First-principles data

With vdW-DF, we obtain for sulfur-site phosphorus (P(S)) (site 1 of 7) in Hf3ZrS7Se (P3m1) (on 1 of 28 sublattice sites) (remark: doubtful) a total spin moment per cell of 0.000 μB and a largest single-site spin moment (m_max) of 0.000 μB.

Calculations on selenium-site antimony (Sb(Se)) in Y2CdSe4 (I4_1/amd) (on 1 of 16 sublattice sites) with PBEsol (remark: doubtful) yield a total spin moment per cell of 0.217 μB and a largest single-site spin moment (m_max) of 0.067 μB.

With LDA, we obtain for a neutral O vacancy (2-fold site) in ZnV2O6 (Amm2) (36-atom cell) (remark: doubtful: the moment doesn't fit the electron count, so bands are partly filled on this k-mesh) a total spin moment per cell of 1.778 μB and a largest single-site spin moment (m_max) of 1.202 μB.

Calculations on a neutral sodium vacancy defect (v(Na)) (site 3 of 3) in Na5H4F (R-3m) (30-atom supercell) with r2SCAN yield a total spin moment per cell of 1 μB and a largest single-site spin moment (m_max) of 0.143 μB.

With r2SCAN, we obtain for a neutral oxygen vacancy defect (Va(O)) (next to 3 Ti and 1 V) in Ti2VO5 (C2/c) (32-atom supercell) a total spin moment per cell of 12 μB and a largest single-site spin moment (m_max) of 2.013 μB.

With PBEsol, we obtain for barium-site lanthanum (La(Ba)) in BaH2Sn2O4 (P2_1/m) (on 1 of 4 sublattice sites) (remark: doubtful) a total spin moment per cell of 0.246 μB and a largest single-site spin moment (m_max) of 0.007 μB.

Calculations on indium-site sodium (Na(In)) in ε-In2S3 (on 1 of 12 sublattice sites) with PBEsol yield a total spin moment per cell of 2 μB and a largest single-site spin moment (m_max) of 0.290 μB.

With SOGGA, we obtain for a neutral Ga vacancy (site 4 of 4) in Ga2AlP3 (Cm) (36-atom cell) (remark: doubtful: the moment doesn't fit the electron count, so bands are partly filled on this k-mesh) a total spin moment per cell of 1.332 μB and a largest single-site spin moment (m_max) of 0.196 μB.

With BEEF-vdW, we obtain for a neutral gallium vacancy defect (v(Ga)) (next to 3 P and 1 S) in In2Ga3P3S3 (Pm) (33-atom supercell) (remark: doubtful) a total spin moment per cell of 0.334 μB and a largest single-site spin moment (m_max) of 0.094 μB.

With mBEEF, we obtain for Zn substituting for Ga (site 4 of 4) in Ga4Al2P3Sb3 (P3m1) (1 in 12) (remark: doubtful) a total spin moment per cell of 0.110 μB and a largest single-site spin moment (m_max) of 0.015 μB.

With HSEsol, we obtain for titanium-site chromium (Cr(Ti)) (site 4 of 5) in Hf2ZrTi5N8 (R3m) (x_Cr = 6.67%) a total spin moment per cell of 2.765 μB and a largest single-site spin moment (m_max) of 2.413 μB.

With r²SCAN+rVV10, we obtain for tin-site zirconium (Zr(Sn)) in rock-salt SnTe (on 1 of 16 sublattice sites) (remark: doubtful: the moment doesn't fit the electron count, so bands are partly filled on this k-mesh) a total spin moment per cell of 1.303 μB and a largest single-site spin moment (m_max) of 0.755 μB.